Computed values

r2SCAN+rVV10 run on silicon dangling bond with two Si neighbors and one O neighbor, near the interface between Si(001) and Al2O3, 0.6 Å into the Si from interface 1, the upper (001) face of Si against Al2O3, total charge 0, reaction: Si• + HCl → Si-Cl + H (remark: one path at one site in one model; not checked against measurements) finished: energy of the separated products relative to the separated reactants = 0.76 eV
RPBE run on Si dangling bond back-bonded to two C and one O near the SiO2/3C-SiC(001) interface, 0.8 Å into the 3C-SiC from interface 1, total charge 0, reaction: Si• + HF → Si-F + H (remark: one path at one site in one model; not checked against measurements) finished: energy of the separated products relative to the separated reactants = 1.14 eV
HISS run on a Ge dangling bond (backed by three Si) near the interface of SiO2 on relaxed Si0.75Ge0.25(001), 0.5 Å into the Si0.75Ge0.25 from interface 2, total charge 0, reaction: Ge• + H2 → Ge-H + H (remark: one path at one site in one model; the same calculation in HSE06 missed its lab check) finished: energy of the separated products relative to the separated reactants = 1.16 eV
RPBE run on Ge3≡Ge• dangling bond near the GeO2/Ge(111) interface, 0.9 Å into the Ge from interface 2, total charge 0, reaction: Ge• + H2 → Ge-H + H (remark: one path at one site in one model; not checked against measurements) finished: energy of the separated products relative to the separated reactants = 1.72 eV
HISS run on Ge_2Si≡Ge• defect near the interface of SiO2 on unstrained Si0.25Ge0.75(001), 0.5 Å into the Si0.25Ge0.75 from interface 2, total charge 0, reaction: Ge• + HCl → Ge-Cl + H (remark: one path at one site in one model; an end point may not be fully relaxed; not checked against measurements) finished: energy of the separated products relative to the separated reactants = 1.17 eV
r2SCAN+rVV10 run on silicon dangling bond with two Si neighbors and one O neighbor, near the interface between Si(001) and HfSiO4, 0.7 Å into the Si from interface 1, the upper (001) face of Si against HfSiO4, total charge 0, reaction: Si• + HF → Si-F + H (remark: one path at one site in one model; not checked against measurements) finished: energy of the separated products relative to the separated reactants = -0.24 eV
r2SCAN+rVV10 run on Ga dangling-bond centre with two As and one O neighbours near the interface of Al2O3 and cation-terminated In0.5Ga0.5As(001), 0.5 Å into the In0.5Ga0.5As from interface 2, the lower cation-terminated (001) face of In0.5Ga0.5As against Al2O3, total charge 0, reaction: Ga-H + HCl → Ga-Cl + H2 (remark: one path at one site in one model; not checked against measurements) finished: energy of the separated products relative to the separated reactants = -1.32 eV
r2SCAN run on a Si dangling bond (backed by two Si and one O) near the interface of HfO2 on Si(001), 0.4 Å into the Si from interface 1, the upper (001) face of Si against HfO2, total charge 0, reaction: Si• + HF → Si-F + H (remark: one path at one site in one model; an end point may not be fully relaxed; not checked against measurements) finished: energy of the separated products relative to the separated reactants = -0.24 eV
r2SCAN run on N dangling bond bonded to three Al in the Al2O3/Al0.25Ga0.75N(0001) interfacial region, 1.1 Å into the Al0.25Ga0.75N from interface 2, the N face, (000-1), of Al0.25Ga0.75N against Al2O3, total charge 0, reaction: N• + H2 → N-H + H (remark: one path at one site in one model; not checked against measurements) finished: energy of the separated products relative to the separated reactants = -0.11 eV